Calculated properties

According to RPBE//rev-vdW-DF2, the reaction MoOCl4* → MoCl4* + O* on Mo(110) precovered with 14.3 Al per nm² (1.12 nm² cell) (remark: the saddle has no imaginary mode on a rigid slab) has a transition-state energy relative to the gas-phase reactant of -2.05 eV and a change in apparent activation energy relative to the clean surface, both measured from the gas phase of 1.71 eV.